DFT results

Formula  Space group  System  Functional  Remark  Result
Mg3HgS2Se2  Cm  -  PET-OMat-S (machine-learned potential)  -  softest optical mode frequency at q = 0 (negative if unstable) 31.20 cm^-1
Cd$_2$AsCl  P3m1  -1.2% biaxial strain in the (0001) plane  DFT-PBE  -  softest optical mode frequency at q = 0 (negative if unstable) 31.88 cm^-1
rock-salt silver monofluoride  Fm-3m  +1.2% uniaxial strain along [001]  DFT (LDA)  -  softest optical mode frequency at q = 0 (negative if unstable) 195.7 cm^-1
ScGa$_3$O$_6$  R3  -  GFN1-xTB (tight binding)  -  softest optical mode frequency at q = 0 (negative if unstable) 111.1 cm^-1
SiGe  I212121  -  DFT-PBEsol  -  softest optical mode frequency at q = 0 (negative if unstable) 93.88 cm^-1
CaZn$_2$P$_2$  P-3m1  on the lattice of CaZn2As2  PET-MAD-S 1.6 (machine-learned potential)  -  softest optical mode frequency at q = 0 (negative if unstable) 86.73 cm^-1
K$_2$Ag$_2$SeTe  P4mm  +1% biaxial strain in the (001) plane  DFT-PBEsol  -  softest optical mode frequency at q = 0 (negative if unstable) 17.47 cm^-1
GeSi$_5$N$_8$  Pm  -3.6% biaxial strain in the (100) plane, other dimensions held  DFT-PBEsol  -  softest optical mode frequency at q = 0 (negative if unstable) 126.0 cm^-1; orientationally averaged electronic relative permittivity ε$_r$,∞ 4.346; long-wavelength refractive index n$_∞$ averaged over polarisation directions 2.085
PdCoNi6  R-3m  -  SevenNet-l3i5 (machine-learned potential)  -  softest optical mode frequency at q = 0 (negative if unstable) 72.51 cm^-1
trigonal Te  P3121  -  vdW-DF-C09  -  softest optical mode frequency at q = 0 (negative if unstable) 63.81 cm^-1
MoP  P-6m2  -2.4% biaxial strain in the (0001) plane, other dimensions held  PET-MAD-S 1.6 (machine-learned potential)  -  softest optical mode frequency at q = 0 (negative if unstable) 370.2 cm^-1
Mn6GeSi  P4/mmm  -  PET-OMat-S (machine-learned potential)  not the ground state  softest optical mode frequency at q = 0 (negative if unstable) 161.4 cm^-1
AlGa$_2$N$_3$  Imm2  -  DFT-PBEsol  -  softest optical mode frequency at q = 0 (negative if unstable) 173.5 cm^-1
HfSnSi2O8  I-4m2  -  SevenNet-0 (machine-learned potential)  -  softest optical mode frequency at q = 0 (negative if unstable) 134.8 cm^-1
Al$_2$SbAs  P3m1  -  DFT-PBE  -  softest optical mode frequency at q = 0 (negative if unstable) 56.30 cm^-1
Na$_4$SSe  P4/mmm  +2% biaxial strain in the (001) plane, other dimensions held  r2SCAN+D3(BJ)  -  softest optical mode frequency at q = 0 (negative if unstable) 120.8 cm^-1
fluorite-type PtSn$_2$  -  -  DFT-PBE  -  softest optical mode frequency at q = 0 (negative if unstable) 121.5 cm^-1
InAlAsSb  Pmm2  +1% biaxial strain in the (001) plane, other dimensions held  DFT-PBE  -  softest optical mode frequency at q = 0 (negative if unstable) 59.50 cm^-1
Zr3C2  P63/mmc  -  DFT-PBE  -  softest optical mode frequency at q = 0 (negative if unstable) -26.28 cm^-1
Bi$_2$Pd  I4/mmm  -  PBE+D3(BJ)  -  softest optical mode frequency at q = 0 (negative if unstable) 44.17 cm^-1
2H-tungsten(IV) selenide  P6$_3$/mmc  -  CHGNet 0.3.0+D3(BJ) (machine-learned potential)  -  softest optical mode frequency at q = 0 (negative if unstable) 18.62 cm^-1
GaAlN$_2$O$_8$  C2  -  DFT-PBE  -  softest optical mode frequency at q = 0 (negative if unstable) 109.2 cm^-1; orientationally averaged electronic relative permittivity ε$_r$,∞ 2.991
Mg$_5$S$_3$SeTe  Imm2  -  PET-OMat-S+D3(BJ) (machine-learned potential)  -  softest optical mode frequency at q = 0 (negative if unstable) 40.74 cm^-1
TiZrS$_4$  P3m1  -  PET-MAD-S 1.6+D3(BJ) (machine-learned potential)  -  softest optical mode frequency at q = 0 (negative if unstable) 23.20 cm^-1
CdSbScS$_4$  I-4  -  PET-OMAD-S (machine-learned potential)  -  softest optical mode frequency at q = 0 (negative if unstable) 10.19 cm^-1
GeSi7  Pm  +1.2% uniaxial strain along [001]  DFT-PBEsol  -  softest optical mode frequency at q = 0 (negative if unstable) 76.66 cm^-1
B4 magnesium monoxide  -  on the lattice of ZnO  DFT-PBEsol  -  softest optical mode frequency at q = 0 (negative if unstable) 170.2 cm^-1
NaCl-type tin(II) selenide  -  +0.8% biaxial strain in the (001) plane  DFT-PBEsol  -  softest optical mode frequency at q = 0 (negative if unstable) 17.94 cm^-1
Sc$_4$GaN$_5$  Immm  -  DFT-PBEsol  -  softest optical mode frequency at q = 0 (negative if unstable) 91.51 cm^-1
LuScMn$_2$O$_6$  P-3m1  -  PET-OMat-S (machine-learned potential)  -  softest optical mode frequency at q = 0 (negative if unstable) -37.74 cm^-1
Zn$_2$SeTe  P3m1  +3% uniaxial strain along [0001], other dimensions held  DFT-PBE  -  softest optical mode frequency at q = 0 (negative if unstable) 48.07 cm^-1
InGaN$_2$  P-4m2  -  PET-OMAD-S+D3(BJ) (machine-learned potential)  -  softest optical mode frequency at q = 0 (negative if unstable) 139.1 cm^-1